Within DFT (PBEsol), KRbSnCl6 (space group P3m1) is found to have a me* of 0.59 m0.
ScPS₂ (space group Cm) was studied in r2SCAN meta-GGA, where its me* equals 0.43 m0.